Simulation summary

clean, 2×1-reconstructed (001) face of silicon, band of the antisymmetric deformation of SiH3 bonded to Ge (2 modes per cell) at the reacting site after the step SiH4(g) → SiH3* + H* (at neighbouring atoms of two dimers in one row (bare Ge and bare Ge)), cell area 2.4 nm² by rev-vdW-DF2 (remark: not checked against measurements; the product may have lower forms) → integrated IR absorption intensity per cell, polarised along the surface normal 1.2 km/mol
amorphous SiO2 with 4.1 OH per nm², band of the O-H stretch of hydrogen-bonded OH bonded to Si (the higher in wavenumber of 2 such; one mode per cell) at the reacting site before the step O-H* + SiMe3(NMe2) → O-SiMe2(NMe2)* + CH4, 1.5 nm² cell by GGA-PBEsol (remark: not checked against measurements; one small patch, and a learned potential made the glass; rough, from few k-points) → in-plane IR intensity per cell (x + y) 650 km/mol
β-Si3N4(0001) with 6.0 NH2/nm² and 6.0 NH/nm², band of the bend of NH bonded to two Si (one mode per cell) at the reacting site after the step N-H* + Hf(OMe)4 → N-Hf(OMe)3* + MeOH, cell area 1.5 nm² by r2SCAN+rVV10 (remark: not checked against measurements; the product may have lower forms) → integrated IR absorption intensity per cell, polarised along the surface normal 12 km/mol